Computed values

* interstitial H near the SiO₂/GaN(1-100) interface, 3.3 Å deep in the amorphous SiO₂ measured from interface #1, number of bonds: 1 to O for charge +1 e, 1 to Si for charge -1 e: TASK (remark: one site in one model; a metastable level in HSE06; the same calculation in HSE06 missed its lab check) thermodynamic charge transition level ε(0/-1) referenced to the GaN valence band maximum 0.73 eV